formula  symmetry  case  theory  remark  result
monoclinic zirconium oxide  -  zirconium-site manganese  HSE06  this method missed its lab check on levels  zero-phonon line energy E_ZPL for capture of a hole by the defect with charge -2 2.74 eV; relaxation energy for hole capture in charge state -2 1.40 eV; mean phonon energy ħω for hole capture at q = -2 58 meV; S (Huang–Rhys, lower bound) for h⁺ capture at q = -2 24.1; classical activation energy for non-radiative capture of a hole by the defect with charge -2 0.32 eV; luminescence band maximum for radiative capture of a hole by the defect with charge -2 1.33 eV
SnF4(001) slab  -  ligand transfer F* + BCl3 → Cl* + BFCl2, which hands Cl to a top Sn atom (originally bonded to 6 F), 1.65 nm² cell  transition-state theory on HSE06-D3(BJ)//r2SCAN+rVV10  r2SCAN+rVV10 missed its lab check on barriers  log10(rate/s⁻¹) per free site, from the gas at 1 Torr and 150 °C -4.1; log10(rate/s⁻¹) per free site, from the gas at 1 Torr and 250 °C -3.2; log10(rate/s⁻¹) per free site, from the gas at 1 Torr and 350 °C -2.5; log10 k (k in s⁻¹) at 150 °C, starting from the adsorbed state 4.3; log10 k (k in s⁻¹) at 250 °C, starting from the adsorbed state 5.6; log10 k (k in s⁻¹) at 350 °C, starting from the adsorbed state 6.5
otherwise H-saturated Si(110) surface  -  band of the Si-H stretch of SiH bonded to Ge and two Si (one mode per cell) at the reacting site after the step SiH2Cl2(g) → SiH2Cl* + Cl* (at two bonded surface atoms (bare Ge and bare Ge)), 1.3 nm² cell  r2SCAN+rVV10  the product may have lower forms  average length of the bonds undergoing the stretching vibration 1.491 Å; interatomic force constant along the bond axis, from the Cartesian Hessian 16.2 eV/Å²
one Co atom on free-standing monolayer 1H-NbS2 with one S vacancy in the upper face  -  where it lands from below  rev-vdW-DF2  -  Bader charge of Co 0.23 e; Hirshfeld spin population of Co, N↑ − N↓ 0.00 μB; total magnetisation 0 μB; closest Co–S distance 2.06 Å; closest Co–Nb distance 2.62 Å
reaction CH2CH* + O* → C2H2* + OH* on the W(110) surface  -  -  harmonic transition-state theory on optB88-vdW//rev-vdW-DF2  the same calculation in rev-vdW-DF2 missed its lab check on barriers; a lower path, on which other bonds change too, may exist  lg(kf/s⁻¹) at 200 °C, site-normalised, unit coverages -0.9; lg(kf/s⁻¹) at 300 °C, site-normalised, unit coverages 1.5; lg(kf/s⁻¹) at 400 °C, site-normalised, unit coverages 3.3; log10 of the reverse rate constant in s⁻¹ at 300 °C, per site at unit coverages 1.9
gas-phase dissociative electron attachment e⁻ + GeMe(NH2)2 → GeMe(NH2) + NH2⁻  -  -  ωB97M-V//ωB97X-D3(BJ)  not checked against measurements  reaction threshold energy from thermochemistry at 0 K 1.16 eV
methylated amorphous SiO2 with 2.8 × 10¹⁴ Si-CH3/cm² and 1.4 × 10¹⁴ OH/cm² (SiOCH model)  -  reaction O-H* + MoCp2H2 → O-MoH2(C5H5)* + CpH (MoCp2H2 = bis(cyclopentadienyl)dihydridomolybdenum), 1.45 nm² cell, gas at 10 Pa  transition-state theory on optB88-vdW//r2SCAN+rVV10  r2SCAN+rVV10 missed its lab check on sticking probabilities; one patch of a glass that a learned potential made; the slab may have a lower form  kB T² d ln k/dT for the reaction from the adsorbed state at 250 °C 1.61 eV; log10 of the rate constant from the adsorbed state in s⁻¹ at 250 °C -4.0; log10 of the reverse rate constant in s⁻¹ at 250 °C 3.0; log10 of the reactive sticking coefficient at 250 °C -12.3
pristine Ru(0001) slab  -  band of the up-and-down vibration of H bonded to three Ru (2 modes per cell) at the reacting site after the step H2 → H* + H* (H2 dissociates at a bond to H), 1.0 nm² cell  r2SCAN+rVV10  such values missed their lab check in r2SCAN+rVV10; the product may have lower forms  harmonic frequency ω of the band's lowest-frequency mode 1117 cm-1; harmonic vibrational frequency of the band's highest mode 1124 cm-1
a-HfO2 (6.7 OH/nm²)  -  full inhibitor layer of (diethylamino)trimethylsilane (bound by SiMe3(NEt2) + H* → SiC3H9* + C4H11N), 1.19 nm² cell, 2.5 molecules per nm²  rev-vdW-DF2//r2SCAN+rVV10  r2SCAN+rVV10 missed its lab check on layers' densities and losses; one patch of a glass that a learned potential made  reaction energy per molecule, averaged over the layer -0.86 eV; re-adsorption reaction energy of the least strongly bound molecule -0.66 eV
appearance of F⁺ from gaseous TiF3(NH2) under electron impact (co-products: TiF2(NH2) + 2 e⁻)  -  -  CCSD(T)//ωB97X-D3(BJ)  not checked against measurements  reaction threshold energy from thermochemistry at 0 K 23.16 eV
gas-phase dissociation AlH2(OiPr)⁻ → AlH2 + OiPr⁻  -  -  ωB97M-V//ωB97X-D3(BJ)  not checked against measurements  dissociation energy (T = 0 K) 3.35 eV
tetragonal tungsten disilicide (WSi2)  I4/mmm  random distribution of silicon vacancies, 12.2 per 100 lattice sites, or 18% of the Si sites  GGA-PBEsol  a cell changed shape, which a film might not allow  typical dNN(W–W) 3.05 Å; typical distance d(W–Si) to the closest Si atom 2.53 Å; typical dNN(Si–Si) 2.54 Å
CH3F adsorbed on the clean NiAl(110) surface  -  coverage 1.08 per nm², intact  rev-vdW-DF2  the same calculation in r2SCAN+rVV10 missed its lab check  adsorbate binding energy Eb (more negative = stronger binding) -0.25 eV
the gas-phase reaction MoI2 → MoI + I  -  -  a collision-limit estimate on ωB97M-V//PBE0-D3(BJ)  not checked against measurements  upper-limit estimate of log10(k∞ / s⁻¹) at T = 200 °C -10.5; upper-limit estimate of log10(k∞ / s⁻¹) at T = 300 °C -6.0; upper-limit estimate of log10(k∞ / s⁻¹) at T = 400 °C -2.8
appearance of O⁺ from gaseous AlOCl under electron impact (co-products: AlCl + 2 e⁻)  -  -  PBE0-D3(BJ)//ωB97X-D3(BJ)  not checked against measurements  reaction threshold energy from thermochemistry at 0 K 17.98 eV
fluorite calcium fluoride  -  fluorine-site chlorine paired with the fluorine vacancy, in the lowest form on its migration path  r²SCAN  not checked against measurements  relaxation volume ΔV_rel of the +1 charge state, Fermi energy at the valence band edge 15.7 Å3; relaxation volume of the defect with charge +1, electron chemical potential at the CBM 26.4 Å3